First-principles data

## orthorhombic VCr5RhNi (Pmm2)
r2SCAN results
remark: doubtful
mean density of states in a window of roughly ±0.2 eV centred on E_F: 0.966 states/eV per atom
spin polarisation near the Fermi level: -11.76 %
largest on-site spin moment: 1.634 μ_B